[RPBE//rev-vdW-DF2] dissociation of adsorbed SiHBr into adsorbed SiBr and H on Mo/Si-terminated tetragonal MoSi2(110) (remark: only an estimate, as no saddle converged): activation energy from the adsorbed reactant = 0.69 eV
[PBEsol] Sn-alloyed polar Pca2₁ HfO2 with Sn on 6.25% of cation sites, (001) film at 0% biaxial strain, one quasi-random Hf30Sn2O64 cell, single domain, axis 1 the long one and 3 along the polarization as counted from fluorite (remark: not checked against measurements): piezoelectric coefficient e33 = -1.54 C m⁻², piezoelectric coefficient e31 = -1.95 C m⁻², piezoelectric coefficient e32 = -1.51 C m⁻², piezoelectric coefficient e15 = -0.30 C m⁻², piezoelectric coefficient e24 = 0.60 C m⁻²